Simulation summary

Ga₂CdTe₃ (space group P1, triclinic), no spin
functional: r²SCAN+rVV10
density: 5.34 g/cc
E_coh per atom: 2.72 eV/atom

Cd₄CuAg₇Si₄S₁₆ (space group P1, triclinic), no spin
functional: r²SCANh
density: 4.50 g/cc